{"compound": "PtZn2Ga", "space_group": "P4/mmm, No. 123", "method": "r²SCAN+rVV10", "bulk modulus B0 [GPa]": 151}
{"compound": "CuAlTe2 (copper aluminum ditelluride)", "space_group": "I-42d, No. 122", "method": "DD-RSH-CAM with spin-orbit coupling", "offset of the lowest direct gap above the band gap calculated with DD-RSH-CAM [eV]": 0.04}